Formula & Space group & Method & Calculated intrusion of empty surface bands into the bulk gap [eV] & Calculated extension of filled surface states into the gap from the valence band edge [eV] & Calculated total extent of surface states into the band gap [eV] \\
\hline
Ca$_3$Hg$_2$Se$_5$ & #119 & a search for surface states (r2SCAN+rVV10) & 0.00 & 0.00 & 0.00 \\
Zn2GaAsN4 & I-4 & a search for surface states (r2SCAN) & 0.36 & 1.10 & 1.46 \\
sinoite (disilicon dinitride oxide) & - & a search for surface states (r2SCAN) & 1.07 & 0.15 & 1.22 \\
zinc-blende BP & F-43m & a search for surface states (r2SCAN) & 0.79 & 0.02 & 0.81 \\